r²SCAN gives TlMn₂V [Fm3̄m] (remark: doubtful) a bulk modulus of 88 GPa.
PBEsol predicts that Pb₂Cs₂Br₃I₃ [Pmmm] has a hole mass (harmonic mean over directions) of 0.120 m_e, a shear modulus (Hill average) of 7.93 GPa and a Young's modulus (Hill average) of 20.89 GPa.
PBE predicts that Al₅Co [P4/mmm] has a lowest optical phonon at the zone centre (negative if imaginary) of 71.46 cm⁻¹.
r²SCAN gives SnSiC₂ [P3m1] a density of 5.031 g/cm³, a mean distance to the nearest neighbour of 1.937 Å, a lattice constant a of 3.389 Å, a lattice constant c of 17.00 Å and a mean distance from the Sn site to its first shell of neighbours of 2.531 Å.